formula & space group & system & functional & remark & result \\
\hline
monoclinic hafnium dioxide & - & In at the Hf position paired with F at the O position, on the O site with 3 Hf neighbours at a mean 2.08 Å, net spin 1 μB at charge -1 and 0 μB at charge -2 & DD-r2SCAN + one-dimensional multiphonon theory with HSE06 coupling & one charge is never the lowest (negative U); it has rearranged away from the named sites; one vibration describes it poorly; from an extrapolated curve; such values missed their lab check badly, and real capture can be far faster & σ$_{n}$(T = 300 K) for direct multiphonon capture of an electron at a defect of charge -1 1.9e-16 cm² \\
bixbyite indium sesquioxide & - & Cd at the In position, on the In site with 6 O neighbours at a mean 2.19 Å, net spin 2 μB at charge +1 and 1 μB at charge 0 & HSE06 + one-dimensional multiphonon theory & the same atoms are lower as another defect; the host also self-traps holes; such values missed their lab check badly, and real capture can be far faster & hole capture cross section by direct multiphonon emission at 300 K for the defect in charge state 0 5.1e-16 cm²; hole capture cross section by direct multiphonon emission at 150 K for the defect in charge state 0 8.1e-16 cm²; hole capture cross section by direct multiphonon emission at 450 K for the defect in charge state 0 3.8e-16 cm²; hole capture coefficient C$_{p}$ at 300 K by direct multiphonon capture, initial charge state 0 2.7e-09 cm³/s; apparent activation energy E$_{σ}$ for hole capture at charge 0, from the cross-section near 300 K -0.02 eV \\
diamond cubic silicon & Fd-3m & F at an interstitial site paired with a substitutional Sn dopant, net spin 1 μB at charge 0 and 0 μB at charge -1, in a metastable form at charge 0 & HISS + one-dimensional multiphonon theory with HSE06 coupling & one charge is never the lowest (negative U); from an extrapolated curve; near or past the s-wave limit, so it only shows fast capture; such values missed their lab check badly, and real capture can be far faster & hole capture cross section by direct multiphonon emission at 300 K for the defect in charge state -1 1.2e-13 cm² \\
zinc-blende gallium(III) arsenide & - & As vacancy paired with Be at the Ga position, net spin 0 μB at charge +2 and 1 μB at charge +1 & DD-r2SCAN + one-dimensional multiphonon theory with HSE06 coupling & one charge is never the lowest (negative U); such values missed their lab check badly, and real capture can be far faster & hole capture cross section by direct multiphonon emission at 300 K for the defect in charge state +1 2.3e-16 cm² \\
ordered Hf$_{0.5}$Zr$_{0.5}$O$_{2}$ & Pc & C at the O position, on the O site with 1 Hf + 2 Zr neighbours at a mean 2.11 Å, net spin 1 μB at charge +1 and 0 μB at charge 0, in a metastable form at charge +1 & HSE06 + one-dimensional multiphonon theory & one charge is never the lowest (negative U); other routes probably dominate; depends on where the coupling is taken; such values missed their lab check badly, and real capture can be far faster & σ$_{n}$(T = 300 K) for direct multiphonon capture of an electron at a defect of charge +1 1.2e-19 cm²; σ$_{n}$(T = 150 K) for direct multiphonon capture of an electron at a defect of charge +1 2.8e-20 cm²; σ$_{n}$(T = 450 K) for direct multiphonon capture of an electron at a defect of charge +1 7e-19 cm²; direct multiphonon rate coefficient for electron capture at T = 300 K into the defect with initial charge q = +1 1e-12 cm³/s; thermal activation energy of σ$_{n}$ near 300 K, electron capture at q = +1 0.09 eV \\
4H-silicon carbide & - & antisite Si on the C sublattice paired with Mg at the Si position, on the quasi-cubic site of C and the quasi-cubic site of Si, net spin 2 μB at charge +2 and 1 μB at charge +1, in a metastable form at charge +1 & r2SCAN + one-dimensional multiphonon theory with HSE06 coupling & one charge is never the lowest (negative U); it has rearranged away from the named sites; from an extrapolated curve; other routes probably dominate; such values missed their lab check badly, and real capture can be far faster & σ$_{n}$(T = 300 K) for direct multiphonon capture of an electron at a defect of charge +2 2.6e-18 cm² \\
wurtzite gallium(III) nitride & - & N vacancy paired with Fe at the Ga position, net spin 5 μB at charge +3 and 4 μB at charge +2, in a metastable form at charge +2 & r2SCAN + one-dimensional multiphonon theory with HSE06 coupling & one charge would lose its carrier to a band; from an extrapolated curve; other routes probably dominate; such values missed their lab check badly, and real capture can be far faster & σ$_{n}$(T = 300 K) for direct multiphonon capture of an electron at a defect of charge +3 3.6e-22 cm² \\
alpha-quartz SiO2 & P3221 & Al on Si's site next to Sn on Si's site, net spin 0 μB at charge -1 and 1 μB at charge -2 & HISS + one-dimensional multiphonon theory with HSE06 coupling & the same atoms are lower as another defect; the pair isn't bound at some charges; the repulsion is overstated; such values missed their lab check badly, and real capture can be far faster & σ$_{n}$(T = 300 K) for direct multiphonon capture of an electron at a defect of charge -1 8e-22 cm² \\